Simulation summary

## uncovered (111) face of aluminum, surface Al atom (bonded to 6 Al, and to Cl of the adsorbate; 0.4 Å above the adsorbate-free surface's top heavy atom) beside reacted SiHCl3 (split into Cl2HSi (on Al) and Cl (on Al)), coverage 0.91 per nm²
r2SCAN+rVV10 results
remark: other products may be lower
shortest Al–Al bond length: 2.83 Å
longest Al–Al bond length: 2.88 Å
aluminum–chlorine bond distance to the adsorbate: 2.20 Å